DFT results

CaAlF6 [Fm-3m] | WC | near-Fermi-level density of states (DOS, window half-width ≈ 0.2 eV): 1.407 states/eV per atom
Co₂PtNiCu₄ [P3m1] | optB88-vdW | near-Fermi-level density of states (DOS, window half-width ≈ 0.2 eV): 0.899 states/eV per atom | spin polarization ratio near the Fermi energy: -51.43 % | largest single-site spin moment (m_max): 1.609 μ_B
AgCu₉ [P4/m] | HSE06 | near-Fermi-level density of states (DOS, window half-width ≈ 0.2 eV): 0.226 states/eV per atom
Ba4ZnO [Cmcm], (100) surface, 10.2 Å film | N12 | near-Fermi-level density of states (DOS, window half-width ≈ 0.2 eV): 0.888 states/eV per atom
CaCo₂BP [I4mm], (100) surface plane, t_film = 7.2 Å | rVV10 | near-Fermi-level density of states (DOS, window half-width ≈ 0.2 eV): 0.536 states/eV per atom
Sr₂InAs₂ [Cmc2₁], (100) surface plane, t_film = 4.3 Å | PBEsol | near-Fermi-level density of states (DOS, window half-width ≈ 0.2 eV): 0.924 states/eV per atom
CrRuIrGa [F-43m], (110) surface, 10.5 Å film | BEEF-vdW (remark: not the ground state) | near-Fermi-level density of states (DOS, window half-width ≈ 0.2 eV): 0.863 states/eV per atom | spin polarization ratio near the Fermi energy: 46.12 % | largest single-site spin moment (m_max): 2.363 μ_B
FeRhPd [P4/nmm], (110) surface plane, t_film = 3.8 Å | HSE06 (remark: doubtful) | near-Fermi-level density of states (DOS, window half-width ≈ 0.2 eV): 0.368 states/eV per atom
ordered Hf₀.₇₅Ti₀.₂₅P [P3m1], (112̄0) surface plane, t_film = 7.2 Å | r2SCAN | near-Fermi-level density of states (DOS, window half-width ≈ 0.2 eV): 0.560 states/eV per atom
RuZnO₄ [P2/c], (001) surface plane, t_film = 10.0 Å | PBEsol | near-Fermi-level density of states (DOS, window half-width ≈ 0.2 eV): 0.632 states/eV per atom
dicobalt germanide [Pnma], (100) surface plane, t_film = 9.9 Å | PBEsol | near-Fermi-level density of states (DOS, window half-width ≈ 0.2 eV): 1.228 states/eV per atom | spin polarization ratio near the Fermi energy: -50.07 % | largest single-site spin moment (m_max): 1.382 μ_B
Ta₂Ru₃IrAl₂ [P4mm], (110) surface plane, t_film = 8.7 Å | PBEsol | near-Fermi-level density of states (DOS, window half-width ≈ 0.2 eV): 0.483 states/eV per atom
TlFeS₂ [C2/m], (100) surface plane, t_film = 5.0 Å | r2SCAN | near-Fermi-level density of states (DOS, window half-width ≈ 0.2 eV): 0.309 states/eV per atom | spin polarization ratio near the Fermi energy: 99.07 % | largest single-site spin moment (m_max): 2.590 μ_B
IrPd₂Sn₄, thin film exposing the (101̄1) face, thickness ≈ 11 Å, indices referred to the ordered cell | v2-sregTM | near-Fermi-level density of states (DOS, window half-width ≈ 0.2 eV): 0.511 states/eV per atom
IrCoGe₂ [Fm3̄m], (110) surface plane, t_film = 6.3 Å | PBEsol | near-Fermi-level density of states (DOS, window half-width ≈ 0.2 eV): 0.690 states/eV per atom | spin polarization ratio near the Fermi energy: -9.28 % | largest single-site spin moment (m_max): 0.621 μ_B
LaAu₂GaSi [P4/nmm] | WC | near-Fermi-level density of states (DOS, window half-width ≈ 0.2 eV): 0.367 states/eV per atom
Zr2Ag3 [I4/mmm] | HSE06 | near-Fermi-level density of states (DOS, window half-width ≈ 0.2 eV): 0.428 states/eV per atom
MgZr₂, thin film exposing the (101̄1) face, film thickness ~14 Å | HSE06 | near-Fermi-level density of states (DOS, window half-width ≈ 0.2 eV): 0.632 states/eV per atom
NbWPd₂Si₂ [P2₁/m], (010) surface plane, t_film = 5.5 Å | vdW-DF-cx | near-Fermi-level density of states (DOS, window half-width ≈ 0.2 eV): 0.770 states/eV per atom
SrMg₂Ag₄, thin film exposing the (100) face, ≈11-Å-thick layer with the outermost Ag substituted by Zn, indices in the ordered crystal's lattice basis | r2SCAN | near-Fermi-level density of states (DOS, window half-width ≈ 0.2 eV): 0.370 states/eV per atom
VW2 [I4/mmm], (001) surface, 18.5 Å film | HSE06 | near-Fermi-level density of states (DOS, window half-width ≈ 0.2 eV): 0.716 states/eV per atom
CaBe2Ge2-type SrPd₂Sb₂, (100) surface plane, t_film = 13.9 Å | optB88-vdW | near-Fermi-level density of states (DOS, window half-width ≈ 0.2 eV): 0.476 states/eV per atom
Pt₄Ni₅, thin film exposing the (100) face, slab thickness ca. 8 Å, Miller indices {110} referred to the underlying cubic lattice | r2SCAN | near-Fermi-level density of states (DOS, window half-width ≈ 0.2 eV): 0.858 states/eV per atom | spin polarization ratio near the Fermi energy: -55.75 % | largest single-site spin moment (m_max): 1.049 μ_B
Zr2AuAg [P4mm], (110) surface, 9.8 Å film | r2SCAN | near-Fermi-level density of states (DOS, window half-width ≈ 0.2 eV): 0.689 states/eV per atom